Relaxed structures from a DFT study of the P vacancy at the In core of the 30° Shockley partial in InP (F-43m)

They can include metastable forms and reference structures, such as a clean host or a free molecule. Learned potentials proposed many of the starting structures, and made any amorphous part.

The defect in the perfect supercell (In288P287, charge +1), relaxed in r2SCAN:
575
Lattice="21.7031 -20.4618 0 21.7031 20.4618 0 0 0 16.707" pbc="T T T"
P 24.111 -14.498 -0.001
In 26.522 -13.646 0
P 26.525 -11.086 0.001
In 21.706 -10.229 -0.001
In 28.933 -10.236 0.007
P 14.471 -7.67 -0.001
P 21.709 -7.671 0
P 28.938 -7.674 0.003
In 16.883 -6.818 0
In 24.119 -6.818 0.001
In 31.347 -6.844 0.04
P 16.885 -4.261 0.001
P 24.13 -4.261 0.002
In 12.056 -3.411 -0.001
In 19.297 -3.409 0.002
In 26.539 -3.404 -0.001
P 12.056 -0.853 0
P 19.295 -0.851 0.002
P 26.53 -0.85 0.005
In 14.468 -0.003 0.001
In 21.706 0.001 0.004
In 28.936 0.006 0.004
P 7.23 2.556 -0.001
P 14.469 2.557 0.001
P 21.705 2.558 0.002
P 28.939 2.56 0.004
In 9.642 3.404 0
In 16.881 3.407 0.002
In 24.116 3.411 0.003
P 9.643 5.965 0.001
P 16.881 5.968 0
P 24.116 5.968 0
P 31.352 5.97 -0.001
In 12.055 6.807 0.001
In 19.294 6.818 -0.001
In 26.528 6.822 0
P 12.054 9.374 0.005
In 14.469 10.202 0.002
P 14.48 12.797 0.024
In 33.609 -3.276 0.275
In 37.402 -3.399 2.043
P 20.432 16.207 2.033
In 20.497 -17.049 2.085
P 20.497 -14.493 2.086
P 27.726 -14.499 2.089
In 15.678 -13.637 2.085
In 22.908 -13.642 2.087
P 15.677 -11.08 2.086
P 22.909 -11.083 2.088
P 30.136 -11.092 2.093
In 10.853 -10.228 2.087
In 18.089 -10.228 2.087
In 25.319 -10.233 2.091
P 10.852 -7.671 2.086
P 18.091 -7.671 2.088
P 25.323 -7.674 2.091
P 32.542 -7.694 2.116
In 13.265 -6.819 2.087
In 20.502 -6.819 2.089
In 27.731 -6.826 2.097
In 34.935 -6.841 2.108
P 6.02 -4.264 2.082
P 13.264 -4.261 2.088
P 20.507 -4.261 2.09
P 27.733 -4.267 2.095
P 34.986 -4.277 2.117
In 8.434 -3.412 2.085
In 15.678 -3.41 2.09
In 22.919 -3.409 2.092
In 30.129 -3.402 2.125
P 1.19 -0.856 2.079
P 8.435 -0.854 2.086
P 15.676 -0.852 2.09
P 22.914 -0.852 2.092
P 30.145 -0.85 2.095
P 37.375 -0.847 2.086
In 3.606 -0.005 2.082
In 10.848 -0.003 2.087
In 18.088 -0.001 2.091
In 25.323 0.002 2.095
In 32.544 0.026 2.12
In 39.789 0.008 2.084
P 3.609 2.553 2.085
P 10.849 2.556 2.088
P 18.088 2.558 2.09
P 25.324 2.558 2.092
P 32.559 2.572 2.09
P 39.787 2.562 2.084
In 6.021 3.403 2.087
In 13.261 3.405 2.089
In 20.5 3.409 2.091
In 27.733 3.413 2.094
In 34.975 3.418 2.087
P 13.262 5.966 2.09
P 20.499 5.968 2.088
P 27.734 5.969 2.089
P 34.969 5.972 2.086
In 8.433 6.809 2.091
In 15.673 6.816 2.087
In 22.912 6.82 2.088
In 30.145 6.822 2.089
P 15.676 9.382 2.092
P 22.909 9.378 2.084
P 30.145 9.379 2.087
In 10.843 10.205 2.1
In 18.088 10.24 2.075
In 25.322 10.231 2.086
P 18.073 12.802 2.065
P 25.317 12.789 2.082
In 27.73 13.64 2.084
In 20.49 13.651 2.073
In 22.863 17.049 2.061
P 38.573 -4.258 4.145
In 21.701 -20.459 4.171
P 21.7 -17.903 4.173
In 24.112 -17.052 4.174
P 16.882 -14.489 4.174
P 24.113 -14.495 4.176
In 19.294 -13.637 4.175
In 26.523 -13.645 4.178
P 12.06 -11.081 4.175
P 19.294 -11.08 4.176
P 26.524 -11.086 4.179
In 14.472 -10.227 4.175
In 21.705 -10.229 4.177
In 28.933 -10.238 4.184
P 14.472 -7.67 4.175
P 21.708 -7.671 4.178
P 28.933 -7.679 4.186
In 9.645 -6.819 4.174
In 16.885 -6.818 4.177
In 24.118 -6.82 4.181
In 31.336 -6.825 4.203
P 9.641 -4.262 4.174
P 16.889 -4.26 4.178
P 24.125 -4.263 4.183
P 31.352 -4.267 4.197
In 4.803 -3.412 4.164
In 12.054 -3.411 4.176
In 19.302 -3.41 4.182
In 26.532 -3.408 4.193
In 33.753 -3.401 4.229
P 4.813 -0.855 4.171
P 12.055 -0.853 4.176
P 19.297 -0.852 4.18
P 26.532 -0.853 4.184
P 40.991 -0.851 4.169
P 33.766 -0.85 4.186
In 7.227 -0.004 4.173
In 14.467 -0.002 4.177
In 21.708 -0.001 4.183
In 28.939 0.003 4.192
In 36.178 0.01 4.179
P 7.229 2.554 4.175
P 14.468 2.557 4.178
P 21.707 2.558 4.18
P 28.942 2.558 4.182
P 36.175 2.563 4.175
In 9.641 3.403 4.177
In 16.879 3.409 4.177
In 24.118 3.41 4.182
In 31.35 3.416 4.188
In 38.587 3.417 4.174
P 9.643 5.963 4.178
P 16.88 5.97 4.176
P 24.117 5.968 4.177
P 31.353 5.97 4.178
In 12.054 6.809 4.18
In 19.292 6.824 4.172
In 26.529 6.82 4.179
In 33.764 6.825 4.176
P 12.057 9.37 4.184
P 19.288 9.385 4.165
P 26.527 9.378 4.175
In 14.464 10.228 4.18
In 21.702 10.235 4.168
In 28.939 10.23 4.176
P 14.47 12.79 4.176
P 21.694 12.794 4.161
P 28.936 12.788 4.173
In 16.883 13.648 4.163
In 24.108 13.645 4.167
P 24.087 16.202 4.151
In 19.287 17.055 4.156
In 37.382 -3.4 6.242
P 18.084 12.79 6.25
P 20.491 16.202 6.245
In 20.499 -17.047 6.262
P 20.498 -14.491 6.263
P 27.73 -14.496 6.266
In 15.678 -13.635 6.263
In 22.909 -13.64 6.264
P 15.678 -11.079 6.263
P 22.91 -11.082 6.266
P 30.142 -11.088 6.269
In 10.853 -10.228 6.263
In 18.09 -10.227 6.265
In 25.32 -10.232 6.268
P 10.852 -7.671 6.262
P 18.092 -7.669 6.266
P 25.322 -7.673 6.27
P 32.558 -7.679 6.275
In 13.264 -6.819 6.263
In 20.504 -6.817 6.268
In 27.73 -6.822 6.276
In 34.965 -6.821 6.266
P 6.012 -4.261 6.256
P 13.264 -4.261 6.264
P 20.514 -4.26 6.271
P 27.744 -4.265 6.28
P 34.973 -4.264 6.299
In 8.428 -3.412 6.261
In 15.677 -3.41 6.265
In 22.929 -3.41 6.28
In 30.149 -3.407 6.296
P 1.201 -0.852 6.259
P 8.433 -0.854 6.263
P 15.675 -0.852 6.266
P 22.918 -0.852 6.272
P 30.152 -0.854 6.278
P 37.38 -0.846 6.262
In 3.613 0 6.261
In 10.846 -0.004 6.264
In 18.087 0 6.267
In 25.329 -0.002 6.277
In 32.559 0.003 6.283
In 39.793 0.007 6.259
P 3.614 2.557 6.263
P 10.848 2.555 6.265
P 18.087 2.559 6.265
P 25.327 2.556 6.27
P 32.561 2.557 6.272
P 39.79 2.562 6.262
In 6.026 3.407 6.264
In 13.26 3.404 6.266
In 20.498 3.412 6.265
In 27.738 3.408 6.275
In 34.971 3.417 6.266
P 13.262 5.964 6.268
P 20.497 5.972 6.261
P 27.736 5.965 6.267
P 34.969 5.972 6.264
In 8.437 6.814 6.267
In 15.672 6.818 6.264
In 22.909 6.824 6.263
In 30.147 6.817 6.27
P 15.674 9.378 6.263
P 22.906 9.382 6.258
P 30.146 9.375 6.264
In 10.847 10.223 6.27
In 18.087 10.232 6.257
In 25.319 10.234 6.26
P 25.313 12.792 6.256
In 20.497 13.645 6.253
In 27.727 13.643 6.259
In 22.905 17.053 6.253
In 21.702 -20.458 8.348
P 21.703 -17.901 8.35
In 9.644 -6.819 8.35
P 9.639 -4.262 8.349
P 38.592 -4.261 8.32
P 40.993 -0.848 8.347
P 19.291 9.381 8.346
P 26.525 9.38 8.348
In 14.465 10.229 8.348
In 21.704 10.234 8.348
P 14.474 12.788 8.349
P 21.698 12.792 8.344
P 28.934 12.79 8.348
In 16.885 13.646 8.338
In 24.112 13.644 8.347
In 19.297 17.058 8.338
In 24.114 -17.05 8.351
P 16.883 -14.488 8.351
P 24.114 -14.493 8.353
In 19.295 -13.636 8.352
In 26.525 -13.643 8.354
P 12.059 -11.08 8.351
P 19.296 -11.079 8.353
P 26.527 -11.084 8.355
In 14.471 -10.227 8.352
In 21.708 -10.227 8.355
In 28.935 -10.233 8.356
P 14.472 -7.67 8.352
P 21.712 -7.669 8.357
P 28.941 -7.675 8.361
In 16.884 -6.818 8.354
In 24.122 -6.816 8.361
In 31.349 -6.824 8.361
P 16.886 -4.26 8.354
P 24.148 -4.258 8.369
P 31.369 -4.268 8.379
In 4.811 -3.411 8.35
In 12.053 -3.411 8.351
In 19.298 -3.409 8.356
In 26.568 -3.411 8.388
In 33.77 -3.404 8.407
P 4.816 -0.853 8.351
P 12.054 -0.853 8.353
P 19.295 -0.851 8.355
P 26.54 -0.854 8.367
P 33.775 -0.853 8.365
In 7.229 -0.003 8.352
In 14.467 -0.003 8.354
In 21.706 0.002 8.357
In 28.951 -0.005 8.373
In 36.185 0.006 8.358
P 7.23 2.556 8.353
P 14.468 2.556 8.355
P 21.705 2.56 8.354
P 28.947 2.552 8.363
P 36.177 2.562 8.351
In 9.642 3.405 8.354
In 16.879 3.408 8.354
In 24.116 3.412 8.355
In 31.359 3.399 8.37
In 38.587 3.418 8.35
P 9.644 5.965 8.355
P 16.881 5.968 8.351
P 24.115 5.97 8.351
P 31.355 5.958 8.358
In 12.055 6.813 8.354
In 19.293 6.821 8.351
In 26.527 6.823 8.353
In 33.762 6.826 8.351
P 12.057 9.374 8.355
In 28.938 10.232 8.35
P 24.097 16.202 8.35
In 20.499 -17.048 10.437
P 20.5 -14.49 10.44
P 27.73 -14.495 10.442
In 15.678 -13.636 10.439
In 22.911 -13.638 10.441
P 15.678 -11.079 10.44
P 22.915 -11.079 10.443
P 30.144 -11.086 10.443
In 10.852 -10.227 10.439
In 18.089 -10.227 10.441
In 25.325 -10.226 10.444
P 10.851 -7.671 10.438
P 18.091 -7.67 10.442
P 25.335 -7.667 10.448
P 32.559 -7.677 10.446
In 13.264 -6.819 10.44
In 20.502 -6.817 10.444
In 34.955 -6.797 10.412
P 6.02 -4.263 10.438
P 13.262 -4.261 10.44
P 20.508 -4.26 10.444
In 8.434 -3.411 10.439
In 15.676 -3.41 10.442
In 22.92 -3.408 10.447
In 37.394 -3.419 10.406
P 1.196 -0.853 10.438
P 8.435 -0.853 10.44
P 15.675 -0.852 10.442
P 22.914 -0.851 10.446
P 37.376 -0.855 10.445
In 3.61 -0.002 10.439
In 10.848 -0.003 10.441
In 18.087 0 10.443
In 25.324 0.003 10.448
In 39.782 0.005 10.431
P 3.612 2.556 10.441
P 10.849 2.556 10.442
P 18.087 2.559 10.442
P 25.323 2.56 10.444
P 39.791 2.562 10.436
In 6.024 3.407 10.441
In 13.261 3.405 10.443
In 20.498 3.41 10.442
In 27.734 3.413 10.445
In 34.968 3.42 10.435
P 13.262 5.966 10.443
P 20.498 5.969 10.439
P 27.734 5.969 10.441
P 34.968 5.974 10.439
In 8.437 6.815 10.442
In 15.675 6.811 10.44
In 22.91 6.821 10.44
In 30.146 6.822 10.44
P 15.681 9.375 10.43
P 22.908 9.379 10.436
P 30.144 9.379 10.438
In 10.848 10.226 10.439
In 18.093 10.232 10.437
In 25.321 10.232 10.438
P 18.085 12.791 10.428
P 25.317 12.79 10.435
In 20.498 13.647 10.432
In 27.73 13.642 10.437
P 20.466 16.203 10.446
In 22.887 17.051 10.441
In 27.743 -6.811 10.45
P 27.81 -4.255 10.477
P 34.983 -4.253 10.506
In 30.248 -3.411 10.513
P 30.165 -0.858 10.465
In 32.581 -0.033 10.471
P 32.569 2.533 10.457
P 21.697 -17.905 12.527
In 24.11 -17.051 12.528
P 16.884 -14.487 12.528
P 24.115 -14.492 12.53
In 19.296 -13.636 12.528
In 26.526 -13.639 12.53
P 12.059 -11.079 12.527
P 19.296 -11.08 12.53
P 26.534 -11.078 12.532
In 14.471 -10.227 12.528
In 21.707 -10.228 12.531
In 28.943 -10.223 12.527
P 14.471 -7.67 12.528
P 21.711 -7.67 12.532
P 28.96 -7.66 12.537
In 9.645 -6.819 12.527
In 16.883 -6.818 12.53
In 24.121 -6.817 12.533
In 31.359 -6.778 12.514
P 9.642 -4.262 12.527
P 16.884 -4.26 12.53
P 24.132 -4.26 12.534
P 38.519 -4.252 12.54
In 4.812 -3.412 12.527
In 12.055 -3.411 12.529
In 19.297 -3.409 12.532
In 26.543 -3.408 12.534
P 4.816 -0.854 12.527
P 12.055 -0.853 12.53
P 19.294 -0.851 12.532
P 26.532 -0.851 12.536
P 40.981 -0.853 12.521
In 7.229 -0.003 12.529
In 14.468 -0.003 12.531
In 21.705 0.001 12.533
In 28.939 0.007 12.536
In 36.172 0.035 12.53
In 43.397 -0.001 12.525
P 7.23 2.556 12.53
P 14.468 2.557 12.531
P 21.705 2.559 12.531
P 28.942 2.562 12.534
P 36.177 2.58 12.523
In 9.642 3.405 12.531
In 16.88 3.407 12.531
In 24.115 3.412 12.532
In 31.354 3.414 12.528
In 38.591 3.42 12.525
P 9.643 5.966 12.531
P 16.881 5.968 12.53
P 24.116 5.969 12.529
P 31.352 5.969 12.529
In 12.055 6.809 12.531
In 19.294 6.818 12.528
In 26.527 6.822 12.529
In 33.763 6.827 12.527
P 12.057 9.375 12.529
P 19.293 9.378 12.525
P 26.526 9.379 12.526
In 14.475 10.194 12.519
In 21.707 10.231 12.525
In 28.939 10.232 12.527
P 14.498 12.781 12.479
P 21.7 12.788 12.52
P 28.936 12.789 12.526
In 24.113 13.642 12.524
In 16.913 13.665 12.52
P 24.099 16.199 12.526
In 19.246 17.057 12.537
P 31.555 -4.234 12.606
P 33.799 -0.906 12.562
In 34.089 -3.474 12.82
In 36.974 -3.47 14.474
In 20.483 -17.064 14.615
P 20.493 -14.503 14.616
P 27.73 -14.494 14.619
In 15.678 -13.635 14.615
In 22.905 -13.646 14.617
P 15.677 -11.079 14.617
P 22.911 -11.086 14.618
P 30.138 -11.082 14.621
In 10.853 -10.228 14.616
In 18.089 -10.227 14.617
In 25.321 -10.231 14.619
P 10.852 -7.671 14.616
P 18.09 -7.67 14.618
P 25.329 -7.672 14.621
P 32.527 -7.668 14.624
In 34.979 -7.136 14.594
In 13.264 -6.819 14.617
In 20.502 -6.818 14.619
In 27.737 -6.816 14.618
P 6.02 -4.263 14.614
P 13.264 -4.261 14.617
P 20.506 -4.26 14.62
P 27.761 -4.259 14.621
In 8.434 -3.412 14.616
In 15.676 -3.41 14.619
In 22.918 -3.408 14.621
In 30.168 -3.401 14.584
P 1.194 -0.854 14.613
P 8.436 -0.854 14.617
P 15.675 -0.852 14.62
P 22.913 -0.851 14.622
P 37.334 -0.903 14.599
P 30.147 -0.849 14.626
In 3.609 -0.002 14.615
In 10.848 -0.004 14.618
In 18.087 -0.001 14.621
In 25.322 0.004 14.622
In 32.55 0.011 14.584
In 39.756 -0.033 14.606
P 39.771 2.534 14.612
P 3.612 2.556 14.616
P 10.849 2.556 14.619
P 18.087 2.558 14.62
P 25.322 2.56 14.621
P 32.561 2.562 14.619
In 6.024 3.408 14.617
In 13.261 3.403 14.62
In 20.499 3.41 14.62
In 27.732 3.414 14.62
In 34.971 3.422 14.612
P 13.262 5.965 14.62
P 20.499 5.968 14.617
P 27.734 5.97 14.618
P 34.968 5.976 14.617
In 8.438 6.814 14.619
In 15.675 6.811 14.619
In 22.911 6.82 14.618
In 30.145 6.823 14.617
P 15.677 9.377 14.617
P 22.91 9.378 14.614
P 30.145 9.379 14.616
In 10.847 10.2 14.62
In 18.093 10.228 14.613
In 25.322 10.231 14.615
P 18.084 12.787 14.61
P 25.318 12.788 14.613
In 20.5 13.639 14.609
In 27.731 13.641 14.614
P 20.47 16.196 14.606
In 22.889 17.051 14.613
P 38.42 -4.234 16.562
In 19.185 17.051 16.643
P 21.692 -17.911 16.702
In 24.106 -17.057 16.704
P 16.882 -14.491 16.703
In 19.294 -13.639 16.704
P 12.059 -11.079 16.705
P 19.295 -11.082 16.705
In 14.471 -10.227 16.705
In 9.646 -6.82 16.704
P 9.643 -4.262 16.705
P 31.329 -4.28 16.705
In 4.811 -3.412 16.702
P 4.815 -0.855 16.703
P 40.968 -0.858 16.696
P 33.768 -0.796 16.701
In 7.228 -0.003 16.705
In 36.209 0.013 16.693
In 43.389 -0.008 16.698
P 36.172 2.564 16.701
In 31.348 3.415 16.704
In 38.587 3.415 16.7
In 33.762 6.827 16.705
P 19.293 9.378 16.702
P 26.527 9.379 16.704
In 21.707 10.231 16.702
In 28.939 10.231 16.705
P 21.699 12.788 16.699
P 28.937 12.789 16.703
In 24.113 13.64 16.7
In 16.893 13.683 16.682
P 24.098 16.198 16.698
